formula  space group  system  theory  remark  result
Sc3Pt7Si4  P-1  Nb substituting for Sc (16-fold site), 1 in 6  r2SCAN  -  substitution energy 2.1 eV
La2Pt3Zn2  P21/m  neutral La vacancy (12-fold site), 28-atom cell, from the pure elements  r2SCAN  doubtful: it includes the strain energy of another functional's geometry  formation energy 3.1 eV
orthorhombic PbSnIn2Ta8C4  Imm2  -  r2SCAN+rVV10  doubtful: it includes the strain energy of another functional's geometry  energy of mixing from Ta4InSnC2 and Ta4InPbC2 in the P-6m2 structure 2.062 meV/atom
monoclinic ordered SnSe0.25Te0.75  P2/c  Te_Se^{×}, 32-atom cell  mBEEF  doubtful: the cells may differ in a second way, such as a distortion that only some of them made, so their differences needn't come from the stated change  calculated gap between filled and empty levels 0.017 eV
rhombohedral Ni5PtFe  R3m  Co_Ni (site 3 of 5), 20% Co  PBEsol  -  lattice constant a 2.551 Å; lattice constant c 42.65 Å; mean distance from the doped site to its 12 nearest neighbours 2.540 Å; change in volume per atom 0.078 %
Ru2Co3  -  (001) film, about 13 Å thick ({110} on the underlying cubic axes), with Ir for the outermost Ru  PBEsol+SOC  -  work function 5.0 eV
monoclinic TlMgCsTe2  C2/m  (0 1 0) facet, 9.4 Å film  r2SCAN  -  ionization energy 4.5 eV
tetragonal VTiO4  I41md  -  HSE06  doubtful: it includes the strain energy of another functional's geometry  formation energy -2.9 eV/atom
rutile vanadium dioxide  -  Br_O, 1 in 16  PBEsol  -  substitution energy 3.8 eV
FePdNi4  C2/m  -  MACE-MPA-0 (machine-learned potential)  -  shear modulus (Hill average) 85.32 GPa; Young's modulus (Hill average) 222.8 GPa; Poisson's ratio (Hill average) 0.306; longitudinal speed of sound in a polycrystal 5.752 km/s; transverse speed of sound in a polycrystal 3.043 km/s; elastic Debye temperature 443.2 K
triclinic Zn2IrY8  P-1  Ir_i^{×}, 33-atom cell  HSE12  -  density of states within about 0.4 eV of the Fermi level 0.551 states/eV per atom
tetragonal AgCo2S4  I41/amd  B_S, 1 in 16  PBEsol  -  substitution energy 2.5 eV
Hf4NbC2N3  C2/m  neutral N vacancy (next to 6 Hf), 30-atom cell, from the pure elements  r2SCAN  doubtful: two programs disagree under PBEsol  formation energy 3.7 eV
orthorhombic La2Sr2O5  Cmce  Ba_La, 1 in 8  r2SCAN  -  lattice constant a 12.29 Å; lattice constant b 6.854 Å; lattice constant c 6.906 Å; mean distance from the doped site to its 8 nearest neighbours 2.732 Å; change in volume per atom 1.333 %
Bi2SO6  C2/c  (001) surface, 11.7 Å film  PBEsol  -  calculated smallest direct gap 3.225 eV
hexagonal Ga3NiRh2Zr3  P-62m  (10-10) facet, 18.5 Å film  r2SCAN  -  density of states within about 0.2 eV of the Fermi level 0.555 states/eV per atom
tetragonal Ni4Ti7La  I-4m2  middle pair  HSE06  doubtful: it includes the strain energy of another functional's geometry  interaction energy of the pair (negative for attraction) -0.735 eV
orthorhombic Mo2ZrB4  Immm  -  HSE06  -  calculated band gap 0.0 eV
cubic GaIrFeHf  F-43m  Pd_Ir, 1 in 8  HSE06  -  calculated widest gap near the Fermi level 0.573 eV; calculated gap between filled and empty levels 0.000 eV
orthorhombic Ti3HfN  Pmn21  Hf_i^{×}, 30-atom cell  HISS  -  density of states within about 0.4 eV of the Fermi level 0.403 states/eV per atom
monoclinic CuPd2Ca2  C2/m  -  OFR2  -  density of states within about 0.4 eV of the Fermi level 0.359 states/eV per atom
InGa3P3Sb  Cm  -  PBEsol  -  volume 23 Å³/atom
rhombohedral Ti2ZnMnO6  R3  Vac_Zn^{×}, 40-atom cell  r2SCAN  -  net spin moment of the cell 18 μB; largest spin moment on one atom 4.215 μB
tetragonal ZnNi2Mn  P4/mmm  Vac_Ni^{×}, 32-atom cell, from the pure elements  r2SCAN+rVV10  doubtful: it includes the strain energy of another functional's geometry  formation energy 1.5 eV
GaAl7As8  Pmm2  -  r2SCAN  -  volume 23 Å³/atom
L12 Rh3Ta  Pm-3m  (1 1 1) facet, 17.8 Å film  HSE06  -  density of states within about 0.2 eV of the Fermi level 0.525 states/eV per atom
monoclinic ZrHfN  P2/m  -  PET-OMAD-S (machine-learned potential)  -  bulk modulus 157 GPa
orthorhombic RbICl  Cmcm  -  r2SCAN+rVV10  doubtful: the cell and its end members may not have kept one structure  energy of mixing from RbCl2 and RbI2 in the I4/mmm structure -7.832 meV/atom
WNbS4  P-6m2  -  rev-vdW-DF2  -  density of states within about 0.4 eV of the Fermi level 0.380 states/eV per atom
tetragonal Ga5FeRu4  P4/mmm  (1 1 0) facet, 4.2 Å film  PBEsol+DMFT  -  largest lasting moment of a d shell in the paramagnet 2.087 μB; largest instantaneous moment of a d shell 2.468 μB
rhombohedral SiBiTe3  R-3  nanosheet, 2 layers  HSE06+D3  -  electron affinity 3.8 eV
Zr3GeO8  I-42m  Li substituting for Zr (8-fold site), 1 in 6  PBEsol  -  net spin moment of the cell 3 μB; largest spin moment on one atom 0.382 μB